Simulation summary

With r²SCAN, we obtain for the Σ3 (55-1)/(117)[1-10] asymmetric tilt grain boundary in fluorite NiSi2 (remark: not checked against measurements; the cut leaves faces that lie above the crystal's plain ones) a W_sep (work of separation) of 2.28 J/m2.

Calculations on the reaction Al(N(CH3)2)2(Cp)* → Al(N(CH3)2)(Cp)* + N(CH3)2* on Al-terminated Al3Ta(110) with r2SCAN+rVV10//rev-vdW-DF2 (remark: the same calculation in rev-vdW-DF2 missed its lab check) yield an activation barrier relative to the adsorbed reactant of 0.65 eV and an Ea,app (from the gas-phase reactant) of -2.59 eV.

With r2SCAN+rVV10, we obtain for Li-Sc co-doped wurtzite ZnO with 16.7% Li and 16.7% Sc on the cation sites (stress-free, one quasi-random Zn32Li8Sc8O48 cell, single domain) a clamped-ion contribution to the piezoelectric constant e33 of -0.46 C m⁻², an ion-relaxation contribution to e33 of 2.75 C m⁻² and an elastic constant C33 without internal-strain relaxation of 266 GPa.

With HSE, we obtain for a vacancy of Se beside a vacancy of Se across the layer in free-standing monolayer GeSe (puckered) a favoured charge state q for EF in the middle of the gap of 0.00 e, a maximum stable defect charge q_max of 1 e and a lowest thermodynamically stable charge state of -1 e.

Calculations on h-BN-like GaN with 4.17% Lu substitution on the cation sublattice, layers constrained to be planar (stress-free, one quasi-random Ga46Lu2N48 cell) with GGA-PBEsol (remark: not checked against measurements) yield an energy referenced to the wurtzite polymorph of 432.1 meV per formula unit.

With CCSD(T)//ωB97X-D3(BJ), we obtain for the gas-phase ion-pair formation e⁻ + cod → C8H11⁺ (SMILES [CH]1/C=C\CC/C=C\C1) + H⁻ + e⁻ (parent molecule: 1,5-cyclooctadiene) (remark: not checked against measurements) a thermodynamic threshold (T = 0 K) of 9.77 eV.

Calculations on the gas-phase dissociation TiCl4(NCMe)⁺ → TiCl3(NCMe)⁺ + Cl (NCMe: acetonitrile) with ωB97M-V//ωB97X-D3(BJ) (remark: not checked against measurements) yield a reaction energy for dissociation at 0 K of 0.67 eV.

Calculations on the intermediate in the aqueous oxidation of the Si-Ge bond of Si(OSiH3)3-GeH3 (a cluster model of SiGe under its native oxide) by H2O2 (3 further explicit waters, etchant at 1 mol/L, multistep oxidation; at this point: adduct) with ωB97M-V/SMD//B3LYP-D4 yield a Wiberg index of the scissile Si–Ge bond to the leaving group of 0.77, a charge of the central Si in Knizia's intrinsic atomic orbital scheme of 1.56 e and an IAO charge q(Ge) of the leaving atom of 0.09 e.

Calculations on the Langmuir–Hinshelwood step cyclo[CCHCHCHCH](a) + O(a) → cyclo[CCCHCHCH](a) + OH(a) over Mo(110) with harmonic transition-state theory on rev-vdW-DF2 (remark: this method missed its lab check on barriers) yield a log₁₀(k1/s⁻¹), forward step, per site with θ = 1 for each adsorbed reactant, T = 200 °C of 1.5, a log₁₀(k1/s⁻¹), forward step, per site with θ = 1 for each adsorbed reactant, T = 300 °C of 3.5, a log₁₀(k1/s⁻¹), forward step, per site with θ = 1 for each adsorbed reactant, T = 400 °C of 4.9 and a log10 of the site-normalized backward rate constant in s⁻¹ at unit coverages, 300 °C of 8.5.

With ωB97M-V//ωB97X-D3(BJ), we obtain for the gas-phase dissociation SiFBr⁺ → SiBr⁺ + F (remark: not checked against measurements) a reaction energy for dissociation at 0 K of 3.56 eV.

With r2SCAN+rVV10//rev-vdW-DF2, we obtain for the decomposition of adsorbed HI to adsorbed atomic H and I on silicon-terminated PtSi(011) (b < a < c axis convention) (remark: the same calculation in rev-vdW-DF2 missed its lab check; the saddle is mainly another motion than the bond's breaking) an activation barrier relative to the adsorbed reactant of 0.00 eV and an Ea,app (from the gas-phase reactant) of -0.31 eV.

With GGA-PBEsol, we obtain for the In solute atom at the (0001) surface of Ru (P63/mmc) (unreconstructed, with the A step (close-packed, with a square microfacet), on the vicinal (01-19) surface with terraces 10.5 Å wide on average, between A and B steps in turn, one In per 8.1 Å of step, with In attached to the step as an adatom) a Δz above the unrelaxed step-edge atoms of 0.12 Å, a lateral position relative to the bulk-terminated step edge (lower-terrace side positive) of 2.36 Å and a nearest In–Ru separation of 2.76 Å.

Calculations on the Si-terminated (111) surface of fluorite CoSi2 after random deposition of 8.2 F atoms/nm² and annealing (mean of 2 samples, cut with its top layer 0.77 Å above the next (Co) layer, 147 Å² surface cell) with r²SCAN yield a mean Co-F bond length at the interface with the substrate, added-atom bonds only of 2.22 Å and a mean Si-F bond length at the interface with the substrate, added-atom bonds only of 1.60 Å.

With ωB97M-V/C-PCM//B3LYP-D4, we obtain for the H2O2-induced oxidation in water of the Ge–S linkage in a GeH2(OH)–SGeH3 cluster representing GeS2 (3 further explicit waters, etchant at 1 mol/L, multistep oxidation) (remark: this method missed its lab check) a relative free energy of the product complex (PC) at 25 °C, with the sum of the isolated reactants set to zero of -160.9 kJ mol⁻¹.

Calculations on the gas-phase ion-pair formation e⁻ + RuEt → Ru⁻ + C2H5⁺ + e⁻ with ωB97M-V//ωB97X-D3(BJ) (remark: not checked against measurements; a species has a lower, rearranged form; an atom's spin-orbit lowering may be too small) yield a thermodynamic threshold (T = 0 K) of 9.19 eV.

With r2SCAN on r2SCAN+rVV10 geometries, we obtain for a C atom (bonded to 2 O and C) of intact adsorbed tBuCOOH on clean (111) surface of copper (coverage 1.14 per nm²) a ground-state Bader charge of C of 1.55 e, a C Bader charge (core-hole state, incl. hole charge) of 0.37 e and a Bader electrons gained by the adsorbate upon core-hole creation (overestimates the charge transfer) of 0.91.

Calculations on interstitial B at the Σ3 (111)[1-10] symmetric tilt grain boundary in bcc W (one B atom per 0.17 nm² of boundary, pulled along its normal at 0 K with the lateral lattice held, 30-site bicrystal 4.5 Å across at its narrowest with boundaries 14 Å apart, strain counted from the clean bicrystal's length, tension positive) with RPBE yield a normal stress under 18% tensile strain of 38.2 GPa, a normal stress under 21% tensile strain of 40.4 GPa and a normal stress under 24% tensile strain of 41.3 GPa.

With B2GP-PLYP-D3(BJ)//ωB97X-D3(BJ), we obtain for the gas-phase bond fission of RuO2Br yielding RuOBr + O (remark: not checked against measurements; a ground state's spin is unsure) a BDE(0 K) of 5.46 eV.

Calculations on an O atom (bonded to 4 In at 2.11 to 2.39 Å) in amorphous InGaZnO4 quenched at 270 K/ps (defect-free, quenched sample 3) with HSE06 on r2SCAN geometries (remark: such values missed their lab check; a learned potential made the glass; the sign means little, as η is near 1) yield a nuclear quadrupole coupling constant C_Q of ¹⁷O of 2.61 MHz.

With HSE06 ΔSCF on r2SCAN+rVV10 geometries, we obtain for a C atom (bonded to 3 H and Al; C-Al 1.96 Å) of intact adsorbed AlMe3 on α-cristobalite SiO2(101) surface with 4.9 single silanol groups per nm² (coverage 0.61 per nm²) (remark: not checked against measurements) a ΔEB(C 1s) relative to gaseous Me3Al (reference C bound to 3 H and Al) of -1.05 eV.

With scalar-relativistic Hartree-Fock, we obtain for a pair of neutral S and Tl atoms in vacuum (lowest electronic state found, relative to the separate atoms) (remark: not checked against measurements) an interaction energy ΔE_int at 0.3 Å of 7629.5 eV, an interaction energy ΔE_int at 0.35 Å of 5153.1 eV, an interaction energy ΔE_int at 0.4 Å of 3591.5 eV, an interaction energy ΔE_int at 0.45 Å of 2556.9 eV, an interaction energy ΔE_int at 0.5 Å of 1862.7 eV and an interaction energy ΔE_int at 0.6 Å of 1057.3 eV.

Calculations on the gas-phase dissociation TaF5(OH2)⁺ (rearranged) → TaF5⁺ + H2O with ωB97M-V//ωB97X-D3(BJ) (remark: not checked against measurements) yield a reaction energy for dissociation at 0 K of 2.40 eV.

With B2GP-PLYP-D3(BJ)//ωB97X-D3(BJ), we obtain for the gas-phase dissociative electron attachment e⁻ + PH2Cl → PH2 + Cl⁻ (remark: not checked against measurements) a thermodynamic threshold (T = 0 K) of -0.29 eV.

Calculations on the reaction Si-O + HF → Si-F + H-O of one molecule with one Si-O bond in borosilicate glass with four B to 15 Si (modelled as Si30B8O72) (at one 1.63 Å bond picked for a low transition state, with the attacked Si bonded to 4 O, and the leaving O to 2 Si at an angle of 133° to the bond) with rev-vdW-DF2 on r2SCAN+rVV10 geometries (remark: not checked against measurements; the glass is a bond-switching model) yield an encounter complex energy relative to the infinitely separated molecule and glass of -0.47 eV.

With ωB97M-V/C-PCM//B3LYP-D4, we obtain for H2O2 + Zr(OH)3(OZrF(OH)2) → ZrF(OH)2(OOH) + Zr(OH)4 (in water) (undissociated molecules at 1 mol/L in pure water, no explicit solvent) (remark: checked against only a few measurements) a Gibbs free energy change for the reaction at 25 °C of 0.1 kJ mol⁻¹.

With transition-state theory with Eckart tunneling on ωB97M-V//ωB97X-D3(BJ), we obtain for the gas-phase protolysis MoF6 + HCl → MoClF5 + HF (remark: this method missed its lab check on rates; part of the path wasn't followed, so the barrier may be higher) a decadic logarithm of the fraction of reactive collisions in the infinite-pressure limit at 100 °C of -16.8, a decadic logarithm of the fraction of reactive collisions in the infinite-pressure limit at 200 °C of -14.0, a decadic logarithm of the fraction of reactive collisions in the infinite-pressure limit at 300 °C of -12.1 and a decadic logarithm of the fraction of reactive collisions in the infinite-pressure limit at 400 °C of -10.8.

With B2GP-PLYP-D3(BJ)//ωB97X-D3(BJ), we obtain for the gas-phase dissociative ionization e⁻ + AlMe(OAc) → AlMe⁺ + OAc + 2 e⁻ (remark: not checked against measurements) a thermodynamic threshold (T = 0 K) of 11.87 eV.

With r2SCAN+rVV10, we obtain for polar Pca2₁ ZrO2 containing Lu on 6.25% of cation sites together with compensating O-site vacancies on 1.56% of O sites ((001) film at -2% biaxial strain, one quasi-random Zr30Lu2O63 cell) (remark: not checked against measurements) a computed band gap Eg (counting any defect levels) of 3.70 eV.

Calculations on hydrolysis of the Si–Si bond in the SiGe cluster model SiH2(OH)-Si(SiH3)(GeH3)2 in aqueous solution (3 further explicit waters, in pure water, direct path with no adduct) with r2SCAN-D4/SMD//B3LYP-D4 (remark: this method missed its lab check) yield an activation free energy at 25 °C (largest rise from the reactants or any earlier minimum) of 72.3 kJ mol⁻¹ and a log10 of the Eyring rate constant per bond (s⁻¹) in pure water at 25 °C of 0.1.

With r²SCAN, we obtain for a freestanding 0.41 nm thick membrane with (111) surface orientation, made of Al1 Ni1 (Pm-3m) (5 atomic layers, both faces Al-terminated, 300 K, current along [10-1], by projection on atomic spheres) a relative contribution of atomic layer 1 from the top (aluminum) to the ballistic conductance of 7.4 %, a relative contribution of atomic layer 2 from the top (nickel) to the ballistic conductance of 40.0 % and a relative contribution of atomic layer 3 from the top (aluminum) to the ballistic conductance of 5.1 %.

Calculations on a S-on-O substitution in cubic In2O3 (in its lowest form at each charge) with DD-r2SCAN (remark: not checked against measurements) yield a (2+/0) transition level above the valence band of 1.95 eV, a dε(+2/0)/dP, referenced to the VBM of -4 meV/GPa and a ∂(E_CBM − ε(+2/0))/∂P of 39 meV/GPa.

With transition-state theory on ωB97M(2)//PBE0-D3(BJ), we obtain for the gas-phase reaction Bi(NEt2)3 → Bi(NHEt)(NEt2)2 + C2H4 (remark: not checked against measurements) a lg(k∞/s⁻¹) at T = 200 °C of -15.2, a lg(k∞/s⁻¹) at T = 300 °C of -10.2 and a lg(k∞/s⁻¹) at T = 400 °C of -6.7.